DFT results

We ran unimolecular rate theory on r2SCAN-D4//PBE0-D3(BJ) on gaseous Zn(C2H5)(hfac) (10 Pa in 100 Pa of N2, hfac: hexafluoroacetylacetonate) (remark: the same calculation in ωB97M-V missed its lab check on main-group rates) and found that its log10 of the total one-step unimolecular decomposition rate in s⁻¹ (100 °C) is -13.4, its log10 of the total one-step unimolecular decomposition rate in s⁻¹ (200 °C) is -7.9, its log10 of the total one-step unimolecular decomposition rate in s⁻¹ (300 °C) is -4.0, its log10 of the total one-step unimolecular decomposition rate in s⁻¹ (400 °C) is -0.7 and its temperature at which the total one-step unimolecular decomposition rate reaches 0.01 s⁻¹ is 360 °C. When C₂H₂* dissociation to 2 CH* on Ir(111) pre-covered with 3.9 C atoms/nm² (1.03 nm² cell) is calculated with harmonic transition-state theory on r2SCAN+rVV10//rev-vdW-DF2 (remark: the same calculation in rev-vdW-DF2 missed its lab check on clean surfaces' barriers; the search may have missed a lower arrangement of the layer; the barrier may be far too high, as the top wasn't joined to the reactant; any barrier to entering the layer is left out; no saddle, as the path falls straight to the products), the log10 of the reaction probability per collision from the gas (300 °C, if the layer doesn't block it) is 0.0. When the gas-phase dissociative ionization e⁻ + LaCl2 → LaCl + Cl⁺ + 2 e⁻ is calculated with ωB97M-V//ωB97X-D3(BJ) (remark: not checked against measurements; a ground state's spin is unsure; spin-contaminated), the thermochemical threshold energy at 0 K is 18.17 eV. We ran r²SCAN on an O atom (bonded to 1 Ga and 2 Zn; 3.24 Å from the defect) at an O vacancy (charge +2; the missing O was bonded to 1 In, 1 Ga and 1 Zn; nearest metals Zn at 2.0 Å, In at 2.3 Å, Ga at 2.9 Å, Zn at 3.2 Å and Ga at 3.3 Å) in amorphous InGaZnO4 of low density (4.75 g/cm³) (remark: not checked against measurements; a learned potential made the glass; without the cell's charged background, about 0.2 eV higher per unit of positive charge; with the core hole its sign may differ) and found that its initial-state O 1s binding-energy shift (relative to its element's mean in the defect-free film) is 0.04 eV and its initial-state O 1s binding-energy shift (relative to the same atom without the defect) is 0.01 eV. We ran harmonic transition-state theory on optB88-vdW//rev-vdW-DF2 on the reaction SiI2N(C(CH3)(NCH3))(CH3)* → SiIN(C(CH3)(NCH3))(CH3)* + I* on Si-terminated CoSi2(111) (remark: the same calculation in rev-vdW-DF2 missed its lab check on barriers) and found that its log10 of the forward rate constant in s⁻¹ (200 °C) is 9.7, its log10 of the forward rate constant in s⁻¹ (300 °C) is 10.2, its log10 of the forward rate constant in s⁻¹ (400 °C) is 10.6 and its log10 of the backward rate constant in s⁻¹ (300 °C, per site at unit coverages) is 7.2. When Ge on S's site in free-standing monolayer 1T-HfS2 is calculated with r2SCAN+rVV10 (remark: such values missed their lab check), the transition level above valence band (0/-1) is 1.47 eV, the transition level below conduction band (0/-1) is 0.16 eV, the transition level relative to the vacuum level (0/-1) is -5.24 eV, the transition level above valence band (-1/-2) is 1.82 eV, the transition level below conduction band (-1/-2) is -0.20 eV and the transition level relative to the vacuum level (-1/-2) is -4.89 eV. We ran r²SCAN on wurtzite Al₀.₆₇Sc₀.₃₃N alloyed with Ca at 2.08% of the metal sites and O at 2.08% of the non-metal sites (stress-free, one quasi-random Al31Sc16CaN47O cell) and found that its static permittivity perpendicular to c (at fixed strain) is 9.52 and its static permittivity along c (at fixed strain) is 13.25. When EtNH2 adsorbed on α-quartz SiO2(0001) with 9.7 geminal silanols per nm² (coverage 0.70 per nm², intact) is calculated with r2SCAN+rVV10, the shortest hydrogen bond (O-H···N, from the surface's H to the acceptor) is 1.49 Å and the largest change in C-N bond length on adsorption is 0.011 Å. We ran harmonic transition-state theory on RPBE//rev-vdW-DF2 on the conversion of adsorbed MoO₂Cl₂ and adsorbed zinc into adsorbed MoO₂Cl and adsorbed ZnCl on Mo(110) (remark: only an estimate, as no saddle converged) and found that its log10 of the forward rate constant in s⁻¹ (200 °C, per site at unit coverages) is 7.8, its log10 of the forward rate constant in s⁻¹ (300 °C, per site at unit coverages) is 8.7, its log10 of the forward rate constant in s⁻¹ (400 °C, per site at unit coverages) is 9.3 and its log10 of the backward rate constant in s⁻¹ (300 °C, per site at unit coverages) is 8.6. When P42/nmc tetragonal HfO₂, Y on 12.5% of cation sites, compensating O vacancies on 3.12% of O sites (clamped to the polar phase's (111) plane at +2% biaxial strain, in its own lowest orientation, one quasi-random Hf28Y4O62 cell) is calculated with HSE06 on r2SCAN+rVV10 geometries (remark: not checked against measurements; the tetragonal cell is distorted, and is tetragonal only on average), the calculated band gap (counting any defect levels) is 5.87 eV. We ran RPBE on rescaled r2SCAN geometries on chlorine trapped by the aluminum vacancy in cubic RuAl intermetallic (No. 221) (remark: not checked against measurements; the lone vacancy reconstructs, with one Ru atom moved from its own site to a site of Al) and found that its log10 of the vacancies per host atom needed to trap half of the Cl (100 °C) is -53.3, its log10 of the vacancies per host atom needed to trap half of the Cl (400 °C) is -29.6 and its log10 of the vacancies per host atom needed to trap half of the Cl (800 °C) is -18.6. When a freestanding (011̄2)-oriented α-Ga₂O₃ (corundum structure, R3̄c) film 6 cation layers thick (indexed on a 5.0 × 5.0 × 13.4 Å cell, bare) is calculated with r2SCAN+rVV10 (remark: not checked against measurements; the k-mesh can miss a band edge), the electron affinity (from the bulk band edge, mean of both faces) is 3.76 eV. We ran HSE06 on r2SCAN+rVV10 geometries on w-Al₀.₆₇Sc₀.₃₃N:Ga with Ga at 8.33% of cation sites ((0001) film at -1% biaxial strain, one quasi-random Al28Sc16Ga4N48 cell, lowest unconstrained path found for polarization reversal in 48 formula units) and found that its calculated band gap (at the transition state) is 4.15 eV. We ran HSE06 (relaxed in HSE06) on N on O's site in amorphous In-Ga-Zn oxide (In:Ga:Zn = 1:1:4) (at an O site originally bonded to Zn at 1.90 Å, Zn at 1.91 Å, In at 2.07 Å) (remark: a learned potential made the glass; not checked against measurements, and a related check on crystals missed; one site in one model; may include the glass's own relaxation; includes a lasting rearrangement of the glass) and found that its transition level below conduction band (+1/0) is 1.25 eV, its transition level above valence band (+1/-1) is 1.46 eV and its transition level above valence band (+1/0) is 1.21 eV. When a C atom (in C6H15HfN2; bonded to H, N, C and Hf) of the adsorbed product of the step O-Hf(NEtMe)3* → O-Hf(NEtMe)(NMeCHMe)* + HNEtMe (earlier: Hf(NEtMe)4 binds at O-H and loses NEtMe as HNEtMe) on hydroxylated monoclinic HfO2(-111), with 2.3 terminal OH and 2.3 bridging OH per nm² (coverage 0.76 per nm²) is calculated with HSE06 ΔSCF on r2SCAN+rVV10 geometries (remark: not checked against measurements; the product may have lower forms), the core-level C 1s binding-energy shift (relative to C bonded to 2 H, N and C in gaseous Hf(NEtMe)4) is -2.11 eV. We ran PBEsol on r2SCAN geometries on a Ti(Al) center in tetragonal CuAl₂ intermetallic (No. 140) (rich limits set by the pure elements or spontaneous vacancies, ignoring other compounds) (remark: not checked against measurements) and found that its solution energy (Cu-rich, Ti from bulk Ti) is -0.45 eV and its solution energy (Al-rich, Ti from bulk Ti) is -0.19 eV. We ran r2SCAN+rVV10 on an AbA AbA-stacked WSe₂ bilayer at 0° twist (under a vertical pressure of 4 GPa, sites lettered from the bottom, anions in capitals) (remark: not checked against measurements) and found that its energy (enthalpy) relative to AbA BcB stacking is 201.11 meV per unit cell and its interlayer spacing between the facing atomic planes is 3.471 Å. When the reaction Sr(acac)2* → Sr vacancy + Sr(acac)2(g) at a top Sr atom (originally bonded to 7 F) on SrF₂(111) (1.29 nm² cell) is calculated with r2SCAN+rVV10 (remark: not checked against measurements; crowded by its periodic images), the desorption energy of the etch product is 5.20 eV. When Hf migration by the vacancy mechanism in Cu (Fm-3m) (on Cu's site, paired with a vacancy of Cu) is calculated with optB86b-vdW on r2SCAN geometries (remark: the same calculation in r2SCAN missed its lab check on differences between solutes), the activation energy of diffusion with equilibrium vacancies is 1.57 eV and the activation energy of diffusion at a fixed vacancy concentration is 0.43 eV. When a Zn atom (neighbours O at 1.93, 1.95, 2.01 and 2.10 Å; nearest metal Zn at 2.76 Å; 5.08 Å from the defect) at an O vacancy (charge +1; the missing O was bonded to 1 Ga and 3 Zn; nearest metals Ga at 1.9 Å, Zn at 2.2 Å, Zn at 2.3 Å, Zn at 2.5 Å and Zn at 3.5 Å) in amorphous GaZnO_x (Ga/Zn = 1/2) is calculated with HSE06 on r2SCAN geometries (remark: not checked against measurements; a learned potential made the glass; it may ionize in a larger cell; the isotropic part lacks core polarization; this form is never the stable one in HSE06), the isotropic ⁶⁷Zn hyperfine coupling is 23.1 MHz, the principal ⁶⁷Zn hyperfine value (smallest in size) is 22.2 MHz, the principal ⁶⁷Zn hyperfine value (middle in size) is 22.5 MHz and the principal ⁶⁷Zn hyperfine value (largest in size) is 24.7 MHz. When the dissociation step *SiH₂CH₂CHCH₂ → *CH₂CHCH₂ + *SiH₂ on the (111) facet of NiSi terminated by both Ni and Si is calculated with harmonic transition-state theory on RPBE//rev-vdW-DF2, the log10 of the forward rate constant in s⁻¹ (200 °C) is 1.6, the log10 of the forward rate constant in s⁻¹ (300 °C) is 3.5, the log10 of the forward rate constant in s⁻¹ (400 °C) is 4.8 and the log10 of the backward rate constant in s⁻¹ (300 °C, per site at unit coverages) is -1.0. We ran GGA-PBEsol on w-GaN:In with In at 33.3% of cation sites ((0001) film at -1% biaxial strain, one quasi-random Ga32In16N48 cell, uniform polarization reversal through the layered hexagonal structure) (remark: the same calculation in r2SCAN+rVV10 missed its lab check; real films switch at far lower fields) and found that its intrinsic coercive field from the path's steepest slope (forward) is 43.4 MV/cm and its intrinsic coercive field from the path's steepest slope (backward) is 43.4 MV/cm. When the isolated neutral He–Rh diatomic system (lowest electronic state found, head-on collision, by centre-of-mass energy) is calculated with scalar-relativistic r2SCAN (remark: not checked against measurements), the distance of closest approach (at 1000 eV) is 0.2701 Å and the distance of closest approach (at 3000 eV) is 0.1519 Å. When gaseous Nb(NtBu)(OMe)3 is calculated with PBE0-D3(BJ), the Nb-N distance (centre to ligand) is 1.751 Å, the Nb-O distance (centre to ligand) is 1.898 Å, the intrinsic atomic orbital charge on the central Nb is 1.58 e and the Bader charge on the central Nb is 2.61 e.